## MgGe(PO4)2 (C2/m), T/K = 300
r2SCAN results
lattice thermal conductivity along the a axis: 10 W/(m·K)
phonon thermal conductivity along b: 14 W/(m·K)
κph ∥ c: 5.9 W/(m·K)

## AgAl3As2Se2 (P-4m2), T/K = 300
r2SCAN results
phononic part of the thermal conductivity: 2.6 W/(m·K)
lattice contribution to thermal conductivity in the isotopically pure limit: 2.6 W/(m·K)
κph with boundary scattering for 100 nm grains: 2.1 W/(m·K)
lattice thermal diffusivity: 1.7 mm²/s
constant-volume heat capacity: 1.58 MJ/(m³ K)
anharmonic linewidth/frequency (heat-capacity-weighted, %): 2.6

## Rb3TlIn2O6 (C2/m), at 300 K
r2SCAN results
phononic part of the thermal conductivity: 4.5 W/(m·K)
lattice contribution to thermal conductivity in the isotopically pure limit: 4.5 W/(m·K)
κph with boundary scattering for 100 nm grains: 3.3 W/(m·K)
lattice thermal diffusivity: 2.0 mm²/s
constant-volume heat capacity: 2.28 MJ/(m³ K)
anharmonic linewidth/frequency (heat-capacity-weighted, %): 2.8

## Ca2MgMnSe4 (calcium magnesium manganese selenide) (P2/m), T/K = 300
r2SCAN results
phononic part of the thermal conductivity: 3.4 W/(m·K)
lattice contribution to thermal conductivity in the isotopically pure limit: 3.4 W/(m·K)
κph with boundary scattering for 100 nm grains: 2.6 W/(m·K)
lattice thermal diffusivity: 2.0 mm²/s
constant-volume heat capacity: 1.71 MJ/(m³ K)
anharmonic linewidth/frequency (heat-capacity-weighted, %): 2.4